Simulation summary

formula; symmetry; case; functional; remark; result
antifluorite rubidium sulphide; -; -; PET-OMat-S (machine-learned potential); -; "mean phonon thermal conductivity κ_ph at a temperature of 300 K 1.933 W/m-K; average κ_L at 300 K (isotopically pure) 1.941 W/m-K"
wurtzite zinc(II) oxide; P63mc, #186; biaxial ε_∥ = +3.6%, (0001) plane; PBEsol; -; ε_zz (z normal to the (0001) plane) -3.944 %
rhombohedral HgBeS2; R3m, #160; -; LDA; without LO-TO splitting; highest phonon wavenumber at q = 0 (without LO–TO splitting) 602 cm-1
trigonal ordered Sc0.5Al0.5N; P3m1, #156; -; PBEsol; -; volume 12 Å^3/atom
tetragonal Ag2CuAl; I-4m2, #119; -; PBEsol; -; "a 3.825 Å; cell length c 8.098 Å; density 8.584 g/cc; nearest-neighbor distance averaged over all atoms 2.705 Å"
trigonal calcium magnesium nitride; P-3m1, #164; biaxial ε_∥ = -0.8%, (0001) plane; PBEsol on HSE06 bands with spin–orbit coupling; -; "one-third of the trace of the electron mobility tensor at 300 K 308.9 cm2/V·s; μ_n (∥ strain plane, avg., 300 K) 276.1 cm2/V·s; electron mobility perpendicular to the strained plane at 300 K 374.3 cm2/V·s"
half-Heusler TiNiSi; -; -; LDA; -; calculated bandgap energy 0.8 eV
tetragonal YScInN3; I4mm, #107; -; LDA (VWN); -; directional harmonic mean hole mass ⟨1/m_h*⟩⁻¹ 0.380 mₑ